Computed values

r²SCAN run on AuRh2Y4 (R-3m) finished: interband contribution to ε2 at 0.5 eV = 54, interband contribution to ε2 at 0.75 eV = 37, interband contribution to ε2 at 1 eV = 30, interband contribution to ε2 at 1.25 eV = 21, interband contribution to ε2 at 1.5 eV = 18, interband contribution to ε2 at 2 eV = 13